Mn (Fm-3m) / PW91 / D(E) averaged from about 0.2 eV below to about 0.2 eV above EF: 1.439 states/eV per atom / Fermi velocity averaged over the Fermi surface: 4.147 10⁵ m/s
monoclinic Fe₃Li₃Se₄ (Cm) / PBEsol / D(E) averaged from about 0.2 eV below to about 0.2 eV above EF: 0.839 states/eV per atom / spin polarisation near the Fermi level: -15.97 % / maximum spin magnetic moment on a single atom: 2.680 μB